{"formula": "ordered NaAlS0.5Se1.5", "sg": "P3m1", "xc": "PET-OMAD-S+D3(BJ) (machine-learned potential)", "heat of formation [eV atom⁻¹]": -0.83}
{"formula": "PtCu", "sg": "P4mm", "xc": "DFT-LDA", "density of states within about 0.2 eV of the Fermi energy [states/eV per atom]": 0.753}
{"formula": "ordered AlAs0.5Sb0.5", "sg": "P-4m2", "xc": "GGA-PBE", "harmonic average of the effective mass of holes over crystal directions [m₀]": 0.175, "polycrystalline shear modulus in the Voigt-Reuss-Hill approximation [GPa]": 33.46, "Young's modulus (Voigt–Reuss–Hill average) [GPa]": 83.97, "second-order elastic constant C11 [GPa]": 108.0, "second-order elastic constant C12 [GPa]": 21.91}
{"formula": "CrVO4-type PVO4", "sg": "Cmcm", "case": "spins alternating (001) planes", "xc": "LAK", "magnetization M [μB per atom]": 0.00}